First-principles data

- loss of H⁺ from the neutral complex [WO(C₆H₄O₂)(OH)₂(H₂O)] to give [WO₂(C₆H₄O₂)(OH)(H₂O)]⁻ in water, ligand, in any protonation state: catecholate: r²SCAN-D4/SMD//B3LYP-D4 with 12 explicit outer waters (remark: the same calculation in ωB97M-V/SMD missed its lab check; the method's mean absolute error on like measurements is 2.6 log units) pKa (25 °C) 0.3
- the gas-phase dissociative electron attachment e⁻ + MoO2(NEt2) → MoO2 + NEt2⁻: ωB97M-V//ωB97X-D3(BJ) (remark: not checked against measurements) thermochemical threshold E_th(0 K) 3.16 eV
- α-quartz SiO₂, fluorine substituting for oxygen neighboring aluminum substituting for silicon, charge -1, spin 1/2, about C1 symmetry, nucleus: O with 2 Si at 1.60 to 1.63 Å, 1.63 Å from the atom with the most spin: PBEsol on HSE06 geometries (remark: this charge is never the stable one) isotropic hyperfine parameter a for ¹⁷O -44.7 MHz, uniaxial hyperfine constant b of the oxygen-17 nucleus (A∥ = a + 2b) -4.93 MHz, C_Q(¹⁷O) -5.20 MHz, integrated spin magnetization in the atom's Voronoi volume 0.035 electrons
- initially bare Ru(0001), after adsorbing 15.9 N per nm², 0.76 nm² cell: r²SCAN+rVV10 (remark: a rebuilt layer, which a real surface needn't reach; from a provisional projection) N-Ru ICOHP (avg.), added N attached to 3 Ru -5.13 eV, average covalent bond order ICOBI between N and Ru for newly added N bonded to 3 Ru 0.77
- amorphous InGaZnO₄ cooled from the melt at 3 K/ps, O atom (of a hydroxyl; neighbours Zn at 2.00 Å (which has 5 O), Zn at 2.05 Å (4 O), In at 2.21 Å (5 O); H at 1.001 Å; 1.0 Å from the defect) at interstitial H (charge +1; as a hydroxyl; nearest metals Zn at 2.4 Å, Zn at 2.4 Å, In at 2.5 Å, Ga at 2.6 Å and Ga at 2.9 Å): HSE06 on r²SCAN geometries (remark: such values missed their lab check; a learned potential made the glass; includes a lasting rearrangement of the glass) ¹⁷O NMR quadrupolar coupling parameter C_Q -3.76 MHz, EFG asymmetry parameter η 0.38
- SiH₃Cl* → SiH₂Cl* + H* on the Si-terminated (101̄1) surface of hexagonal MoSi₂: harmonic transition-state theory on optB88-vdW//rev-vdW-DF2 (remark: the same calculation in rev-vdW-DF2 missed its lab check on barriers; a pose with a barely broken bond is lower; the saddle is mainly another motion than the bond's breaking; further bonds break past the saddle) log10 of the reverse rate coefficient in s⁻¹ per surface site at 300 °C, for unit coverages of the reacting species 5.0
- gas-phase reaction ZnMeBr → ZnMe + Br: PBE0-D3(BJ) interatomic distance from zinc to the bromine atom of the leaving ligand in the reactant 2.225 angstrom, total WMBO to the leaving ligand 0.46, reciprocal of the compliance constant of the bond that breaks 208 N/m, Bader charge of the leaving ligand in the reactant -0.55 e, unrelaxed electronic dissociation energy 419 kJ/mol
- surface reaction Ta(NH₂)Cl₅* → TaCl₅* + NH₂* on the N termination of ε-phase TaN(101̄1): r²SCAN+rVV10//rev-vdW-DF2 (remark: this method puts whole depositions too far uphill) surface reaction energy ΔE, each adsorbate in its own cell -2.64 eV
- TiSi₂ [Fddd, no. 70], self-supporting film (orientation (001), thickness 1.7 nm), with a the shortest axis and c the longest, 8 atomic layers, with 5.1 N atoms/nm² adsorbed in an ordered layer on the top face: PBEsol on rescaled r²SCAN geometries (remark: functionals differ widely on its moments) DOS(E_F) normalised by the number of atoms in the conductor 0.476 states/(eV atom)
- Hf_Ga point defect close to the interface of amorphous HfO₂ on amorphous InGaZnO₄, 2.9 Å into the amorphous InGaZnO4 from interface 1: TASK (remark: one site in one model; shallow levels aren't counted) most stable charge state over the full E_F range of the a-InGaZnO₄ bandgap 1 e
- vacuum-separated ZrO₂ (110) slab containing 8 cation layers and constructed from the monoclinic structure (space group P21/c), with 1 HF taken up on each face per 39 Å² cell: r²SCAN+rVV10 (remark: not checked against measurements) layer-averaged cation Bader charge (cation layer 1 from the surface, mean of top and bottom) 2.66 e, layer-averaged cation Bader charge (cation layer 2 from the surface, mean of top and bottom) 2.68 e, layer-averaged cation Bader charge (cation layer 3 from the surface, mean of top and bottom) 2.67 e, layer-averaged cation Bader charge (cation layer 4 from the surface, mean of top and bottom) 2.67 e
- interstitial O in amorphous In-Ga-Zn-O with an In:Ga:Zn atomic ratio of 1:3:6, at a site where it rests at charge 0 as a peroxide ion, with O bonded to Ga at 1.92 Å, Zn at 2.13 Å, Zn at 2.19 Å, and O bonded to Zn at 2.08 Å, Ga at 2.08 Å, Fermi level at the conduction band minimum, against ½O2: DFT (r2SCAN) (remark: a learned potential made the glass; not checked against measurements, and a related check on crystals missed; a single hole may be bound too weakly; one site in one model; a lower form of another sort isn't counted; the holes would rather be in the valence band) E_form, charge state -1 -0.01 eV
- Si(100)-(2×1):F with F–Si–Si–F dimers, C atom (in C7H5CoO2; bonded to O and Co) of reacted CoCp(CO)2 (inserted into a surface Si-Si bond), coverage 0.85 per nm²: HSE06 ΔSCF on r²SCAN+rVV10 geometries (remark: its lab check passed, but had no case like this; other products may be lower; less sure, as electrons probably drifted into a level that the hole pulls down) C 1s BE (vs. E_vac of the adsorbate-free surface, one-point calibration to experiment) 292.86 eV
- bare (111) face of copper, (cyclopentadienyl)tris(dimethylamido)hafnium adsorbed on a full inhibitor layer of ethanol (bound by EtOH → C2H5O* + ½ H2; 4.7 per nm²), 1.48 nm² cell, gas at 10 Pa: transition-state theory on rev-vdW-DF2//r²SCAN+rVV10 (remark: not checked against measurements; with estimated vibrations) log10 of the equilibrium fractional coverage by the intact molecule at 250 °C, ignoring reactions -12.0
- the first intermediate in the aqueous cleavage of the Si-N bond of Si(NH2)(OH)2-NHSiH3 (a cluster model of silicon nitride) by HF, 3 further explicit waters, etchant at 1 mol/L, associative path; at this point: adduct: B3LYP-D4/C-PCM distance between the central Si and the leaving N 1.727 angstrom, Si–F distance to the incoming group 1.722 angstrom, angle of the new bond relative to the bond to the leaving group 91 degrees
- interstitial H near the interface of Al2O3 on As-terminated In0.5Ga0.5As(001), 1.2 Å into the In0.5Ga0.5As from interface 2, the lower As-terminated (001) face of In0.5Ga0.5As against Al2O3, bonded to 1 As at charge +1, bonded to 1 As at charge -1: TASK (remark: one site in one model; a metastable level in HSE06; includes a wider rearrangement of the stack; the same calculation in HSE06 missed its lab check) thermodynamic charge-state transition energy (0/-1) from the valence band top of In₀.₅Ga₀.₅As 0.10 eV
- amorphous-phase Al₂SiO₅, one H2O molecule, at one cell's bottleneck, in a ring of 6 Al, 3 Si and 9 O atoms, centred 1.45 Å from the nearest atom of the undisturbed glass, closest contact H to O 1.65 Å, at the transition state: r²SCAN+rVV10 (remark: a learned potential made the glass; bonds of the glass change; for the intact gas, which may also react with the glass; one of the path's saddles is unconfirmed, so the barrier may be too low; a lower path may be missing) net Bader charge on the molecule -0.06 e, r_max (longest bond in the molecule) 0.995 angstrom, maximum displacement d_max of any glass atom 1.44 angstrom, E_strain (glass) 2.72 eV
- an extra Cu atom in amorphous TiO2, charge +1, mean over cells' lowest sites: DFT (r2SCAN) (remark: a learned potential made the glass) electrons lost by Cu according to Bader charge analysis 0.87 e, total spin magnetic moment 0 μB
- an isolated pair of neutral Ca and I atoms, lowest electronic state found, relative to the separate atoms: scalar-relativistic MP2 (remark: not checked against measurements) interaction energy ΔE_int at 2 Å 3.149 eV, interaction energy ΔE_int at 2.2 Å -0.417 eV, interaction energy ΔE_int at 2.4 Å -2.196 eV
- Co [P6₃/mmc, no. 194], open ledge with line direction [11̄00] on the (0001)-oriented surface, unreconstructed, one layer high, from the vicinal (1 1 -2 10) surface with terraces 6.1 Å wide, mean of two alternating steps: LDA on rescaled PBEsol geometries (remark: the same calculation in r2SCAN+rVV10 missed its lab check) step formation energy E_step per unit cell along the step 970 meV, step energy per unit length 230.4 meV/Å
- one Cs atom on a substrate-free 1H-TaS₂ single layer with an isolated S vacancy in the upper atomic plane of S, where it lands from below: rev-vdW-DF2 electrons lost by Cs according to Bader charge analysis 0.89 e, site-projected moment of Cs (Hirshfeld scheme) 0.00 μB, total spin magnetic moment 0 μB, d_min(Cs–S) 3.30 angstrom
- SiMe3(NEt2) adsorbed on amorphous Al2O3 with 7.2 OH per nm², coverage 0.90 per nm², intact: r²SCAN+rVV10 (remark: not checked against measurements; one small patch, and a learned potential made the glass; the surface is metastable, as it has a lower form) E_slab+ads − E_slab − E_ads,free -1.10 eV
- gas-phase DEA reaction PH₃ + e⁻ → PH₂ + H⁻: r²SCAN-D4//ωB97X-D3(BJ) (remark: not checked against measurements) thermochemical threshold E_th(0 K) 2.67 eV
- gaseous SiMe(NH2)3, name: triamino(methyl)silane: binary-encounter-Bethe (BEB) theory on Hartree-Fock orbitals with an ωB97M-V threshold (remark: not checked against measurements) total electron-impact ionization cross section at the peak 13.5 Å², electron energy at the ionization cross section maximum 76 eV